Calculated properties

Crystal; Space group; Case; Theory; Remark; Result
LaF3(0001); -; ligand transfer F* + SiHCl(CH3)2 → Cl* + SiHF(CH3)2, which hands Cl to a top La atom (originally bonded to 9 F), A = 1.33 nm² per surface cell; r²SCAN+rVV10; -; "zero-point vibrational energy correction to the barrier from the adsorbed state 0.00 eV; zero-point energy correction to the transition-state energy, relative to the separated reactants 0.04 eV; ZPE correction to the adsorption energy before reaction 0.04 eV; zero-point correction to ΔE_r, non-interacting reactants to non-interacting products 0.01 eV"
adsorbed O atom on I-precovered Ru(0001), I precoverage 5.9 × 10¹⁴ cm⁻²; -; lateral cell area: 1.02 nm²; RPBE//rev-vdW-DF2; the same calculation in rev-vdW-DF2 missed its lab check on clean surfaces; "formation energy relative to H2O(g) and H2(g) 0.51 eV; change in adsorption energy relative to the clean surface (positive = weaker binding) 0.69 eV"
F/Ir(111) with 5.2 F atoms nm⁻² adsorbed on the originally clean surface; -; A = 0.76 nm² per surface cell; r²SCAN+rVV10; from a provisional projection; "mean ICOHP of the intact Ir–Ir back bonds before modification, for surface Ir bonded to 1 F of the added atoms -1.53 eV; average back-bond ICOHP to Ir after surface modification (unbroken bonds, surface Ir with 1 added F) -1.44 eV"
InGaZnO4 (amorphous); -; "O atom (of a hydroxyl; neighbours In at 2.09 Å (which has 5 O), Zn at 2.09 Å (4 O), In at 2.27 Å (6 O); H at 1.001 Å; 1.0 Å from the defect) at interstitial H (charge +1; as a hydroxyl; nearest metals In at 2.4 Å, In at 2.7 Å, Zn at 2.8 Å, Ga at 2.8 Å and In at 2.9 Å)"; r2SCAN; "such values missed their lab check; a learned potential made the glass"; "¹⁷O QCC (C_Q) -4.07 MHz; electric field gradient asymmetry parameter 0.73"
an isolated pair of neutral Ar and Sb atoms; -; lowest electronic state found, classical scattering by the repulsive part of the potential, Sb striking Ar at rest, by laboratory energy; scalar-relativistic r²SCAN; not checked against measurements; "stopping cross section due to elastic nuclear collisions at 405 eV 709 eV Å²; stopping cross section due to elastic nuclear collisions at 1214 eV 1240 eV Å²; stopping cross section due to elastic nuclear collisions at 4048 eV 2110 eV Å²; stopping cross section due to elastic nuclear collisions at 12144 eV 3080 eV Å²"
bare Si(100), with buckled dimers (p(2×2)); -; -; r²SCAN+rVV10; a thin slab's edges, which may be those of its other face; "valence band edge position vs. vacuum -5.32 eV; energy of the bottom of the conduction band, with the vacuum level as zero -4.99 eV"
Al(CH3) adsorbed on Cu(111); -; lateral cell area: 0.9 nm²; rev-vdW-DF2; "the surface itself rearranges; at best metastable in rev-vdW-DF2"; "work function at an adsorbate density of 12.2 nm⁻² 3.34 eV; Δq_Bader per adsorbate (mean, negative for electron gain) at 12.2 nm⁻² 0.74 e"
CH3C(CH)NCHCHNC(CH2)CH3(ads) → CH3C(CH)NCHCHNC(CH)CH3(ads) + H(ads) on NiAl(110) with mixed Al/Ni termination; -; -; r²SCAN+rVV10//rev-vdW-DF2; the same calculation in rev-vdW-DF2 missed its lab check; transition-state energy relative to the adsorbed reactant 0.40 eV
one Fe atom on free-standing graphene with a trivacancy; -; where it lands; r²SCAN+rVV10; this method missed its lab check; normal distance to the central plane of the 2D layer 0.00 Å
AlEt3 adsorbed on bare W(110); -; associative (non-dissociative) adsorption at 0.88 nm⁻²; r²SCAN+rVV10; at best metastable, as a reacted form is lower in r2SCAN+rVV10; "deformation energy of the substrate 0.21 eV; ΔE_def of the adsorbate 1.24 eV; adsorbate-surface interaction energy E_int at the adsorbed geometry -4.17 eV; non-local van der Waals contribution to the adsorption energy -0.87 eV"
amorphous In-Ga-Zn oxide (In:Ga:Zn = 4:1:1); -; "O atom (bonded to 3 In and 1 Zn; 3.33 Å from the defect) at an O vacancy (charge 0; the missing O was bonded to 4 In; nearest metals In at 1.7 Å, In at 1.9 Å, In at 2.4 Å, In at 2.7 Å and In at 3.5 Å)"; r2SCAN; "such values missed their lab check; a learned potential made the glass; the sign means little, as η is near 1"; "¹⁷O QCC (C_Q) 1.44 MHz; electric field gradient asymmetry parameter 0.98"
amorphous Si28B6P4O75 (BPSG, 3 B : 2 P : 14 Si); -; reaction P-O + H2O → P-OH + H-O of one molecule with one P-O bond, at the bond with the lowest TS energy found; r²SCAN on r²SCAN+rVV10 geometries; "barely checked against measurements; the glass is a bond-switching model; probably about 0.2 eV too low, to judge by coupled cluster on molecules; a higher saddle may lie on the way; the H passes by way of another atom; includes the molecule's move from another atom, where it may react more easily"; ΔE‡ relative to the molecule's lowest minimum beside the bond 1.25 eV
gaseous HfHCl; -; name: chlorohydridohafnium; ωB97X-D3(BJ); -; "internuclear separation R(Hf–H) 1.851 Å; internuclear separation R(Hf–Cl) 2.322 Å; angle between the Hf–Cl and Hf–H bonds 135 degrees"
the aqueous cleavage of the Si-O bond of Si(CH2Cl)(OH)2-OSiH3 (a cluster model of a low-k film or a silane's monolayer) by acid hydrolysis with H3O⁺; -; 3 further explicit waters, etchant at 1 mol/L, associative path; r²SCAN-D4/SMD//B3LYP-D4; "this method missed its lab check; in ωB97M-V/SMD it lies below a neighboring minimum, so is no barrier from that side; probably too high, as the hydronium must stay beside the bond"; relative Gibbs energy of TS1 (Si-O bond forming and H transfer, 25 °C, separated reactants taken as zero) 82.7 kJ/mol
aqueous cleavage of the Si-N bond of SiCl(OH)2-NHSiH3 (a cluster model of nitride with leftover Cl) by F⁻; -; 3 additional explicit water molecules, 1 M etchant, associative mechanism; r²SCAN-D4/SMD//B3LYP-D4; "this method missed its lab check; a lower path may exist; ωB97M-V's Si-N barriers are far below those from measured etch rates"; "maximum Gibbs energy rise from the reactants or any minimum to a later transition state at 25 °C 74.9 kJ/mol; log10 of the reaction rate per bond in 1/s from the Eyring equation at 25 °C with 1 M etchant -0.3"
reaction Ir(Me-amd)* → Ir(CH3NC(CH2)NCH3)* + H* on Si-terminated IrSi(011) (axes b < a < c); -; Me-amd: N,N'-dimethylacetamidinate; harmonic transition-state theory on RPBE//rev-vdW-DF2; -; "log10 of the forward rate coefficient in s⁻¹ at 200 °C -1.6; log10 of the forward rate coefficient in s⁻¹ at 300 °C 0.8; log10 of the forward rate coefficient in s⁻¹ at 400 °C 2.5; log10 of the backward rate constant in site⁻¹ s⁻¹ at 300 °C and unit coverages 5.4"
rock-salt NbC; Fm-3m; r2SCAN structure; LAK + Boltzmann transport with a constant mean free path; the same calculation in r2SCAN missed its lab check; ordinary Hall effect (OHE) coefficient at 295 K (weak field, negative for electrons) -0.933 ×10⁻¹⁰ m³/C
aqueous C5H9NO4; -; "singlet, protonated at amine N and carboxyl O; ligand, in any protonation state: L-glutamate"; B3LYP-D4/C-PCM with no outer waters; -; "r(O–H) for the most positive H 0.977 Å; ZPE correction 400.9 kJ/mol"
reaction Ta(N(CH3)2)5(g) + 2 SiH3CH3(g) → TaSi2(s) + 5 HCN(g) + 9/2 H2(g) + 7 CH4(g); -; -; optB88-vdW//rev-vdW-DF2; this method missed its lab check, putting depositions too far uphill; "electronic energy of reaction 5.58 eV; reaction Gibbs energy at 200 °C with all gaseous species at partial pressures of 1 bar -4.61 eV; reaction Gibbs energy at 300 °C with all gaseous species at partial pressures of 1 bar -6.46 eV; reaction Gibbs energy at 400 °C with all gaseous species at partial pressures of 1 bar -8.31 eV"
oxygen vacancy (V_O) in the vicinity of the β-Ga2O3(-201)/amorphous Al2O3 interface; -; 3.4 Å from interface 2 in a-Al2O3, coordinated by 3 Al; TASK; "one site in one model; shallow levels aren't counted; a nearby site is lower; a lower state of another sort isn't counted; a lower structure may be missing"; "stable charge with the Fermi level at the VBM of β-Ga2O3 2 e; stable charge with the Fermi level at the CBM of β-Ga2O3 0.00 e"
clean Mo(110); -; "reaction C5HF6O2* + H2 → Hhfac + H* at a full inhibitor layer of hexafluoroacetylacetone (enol) (bound by Hhfac → C5HO2F6* + ½ H2; 2.6 per nm²), 1.54 nm² periodic slab, gas held at 10 Pa"; transition-state theory on r²SCAN+rVV10; "this method missed its lab check on layers' densities and losses; the loss may only thin the layer"; "log₁₀ of the net reaction rate per surface site (s⁻¹) at 150 °C, side reactions ignored -33.4; log₁₀ of the net reaction rate per surface site (s⁻¹) at 250 °C, side reactions ignored -23.0; log₁₀ of the net reaction rate per surface site (s⁻¹) at 350 °C, side reactions ignored -16.1; log₁₀ of the net reaction rate per surface site (s⁻¹) at 450 °C, side reactions ignored -12.2"
near-surface H diffusion into the Si-terminated NiSi2(111) slab; -; 9.8 hydrogen adatoms per square nanometer (5 per cell), all left on the surface but the most weakly bound, which moves from its best buried site no deeper than 2.58 Å to its best site 2.58 to 5.16 Å deep; BEEF-vdW on rescaled rev-vdW-DF2 geometries; not checked against measurements; overall classical barrier height (ZPE excluded) 0.44 eV
HCl-treated amorphous Al2O3 (bare before treatment, 5.4 HCl/nm² adsorbed); -; A = 1.11 nm² per surface cell; HSE06//r²SCAN+rVV10; "a rebuilt layer, which a real surface needn't reach; one patch of a glass that a learned potential made"; vacuum potential energy step change from the unmodified surface, relative to the deep-slab potential 1.38 eV
amorphous In-Ga-Zn oxide (In:Ga:Zn = 1:1:4); -; "Zn atom (with a share of the trapped electrons; neighbours O at 1.97, 2.09 and 2.11 Å; nearest metal Zn at 2.42 Å; 1.53 Å from the defect) at an O vacancy holding one H (charge -1; as H on metal; the missing O was bonded to 4 Zn; nearest metals Zn at 1.5 Å, Zn at 1.7 Å, In at 2.1 Å, Zn at 2.7 Å and Zn at 3.3 Å)"; r²SCAN ΔSCF; "not checked against measurements; a learned potential made the glass; it may ionize in a larger cell; metals trap two of the electrons, and in HSE06 such forms are almost never as stable as charge +1; without the cell's charged background, about 0.2 eV higher per unit of positive charge"; Zn 2p core-level binding energy shift relative to the Zn average in the defect-free film -0.28 eV